Calculated properties

formula  space group  method  result
Pb₂Sb₂Te₄S  P3̄m1, trigonal  r2SCAN+rVV10  shear modulus 22 GPa; Young's modulus 55 GPa
NdBrF₂  P2₁/m, monoclinic  r2SCAN+rVV10  shear modulus 27 GPa; Young's modulus 71 GPa
Tl₂BaTe₂  P3̄m1, trigonal  r2SCAN+rVV10  shear modulus 8 GPa; Young's modulus 22 GPa
TlPrTe₂  R3̄m, rhombohedral  r2SCAN  shear modulus 19 GPa; Young's modulus 47 GPa
CuNiV4O12  C2  r2SCAN+U  shear modulus 34 GPa; Young's modulus 89 GPa
ZrTa₂N  P4/nmm, tetragonal  r2SCAN+rVV10  shear modulus 85 GPa; Young's modulus 225 GPa
Er₂Fe₃Al  R3̄m, rhombohedral  r2SCAN  shear modulus 59 GPa; Young's modulus 145 GPa
CaLaGa₃OS₆  P2₁, monoclinic  r2SCAN+rVV10  shear modulus 32 GPa; Young's modulus 82 GPa
Co₂TiSi  Fm3̄m, cubic  r2SCAN  shear modulus 117 GPa; Young's modulus 298 GPa
Cu₂ZnSiSe₂S₂  C2, monoclinic  r2SCAN+rVV10  shear modulus 35 GPa
TaFeSi  Pnma, orthorhombic  r2SCAN+rVV10  shear modulus 116 GPa; Young's modulus 293 GPa
germanium monoselenide  Cmcm, orthorhombic  r2SCAN+rVV10  shear modulus 18 GPa; Young's modulus 46 GPa
WZnAl2  I-4m2  r2SCAN  shear modulus 115 GPa; Young's modulus 278 GPa
CuRuO₄  Cmmm, orthorhombic  r2SCAN  shear modulus 87 GPa; Young's modulus 229 GPa
K₂NaMnO₄  Fddd, orthorhombic  r2SCAN+U  shear modulus 23 GPa; Young's modulus 60 GPa
Zr₃N₂  R3̄c, rhombohedral  r2SCAN  shear modulus 122 GPa; Young's modulus 306 GPa
Tb₃P₂S  Immm, orthorhombic  r2SCAN  shear modulus 66 GPa; Young's modulus 161 GPa
TiCuIn  P6₃/mmc, hexagonal  r2SCAN  shear modulus 56 GPa; Young's modulus 143 GPa
ScTa5C5  C2/m  r2SCAN  shear modulus 178 GPa; Young's modulus 440 GPa
CdSiN₂  Pna2₁, orthorhombic  r2SCAN  shear modulus 97 GPa; Young's modulus 248 GPa
CaIrO3  Cmcm  r2SCAN  shear modulus 82 GPa; Young's modulus 214 GPa
Sc₄MgAg₃  Pmmm, orthorhombic  r2SCAN  shear modulus 34 GPa; Young's modulus 88 GPa
CuAlP₂S₆  R3, rhombohedral  r2SCAN+rVV10  shear modulus 23 GPa; Young's modulus 57 GPa
UCo₂Ga  P2₁/m, monoclinic  r2SCAN  shear modulus 53 GPa; Young's modulus 135 GPa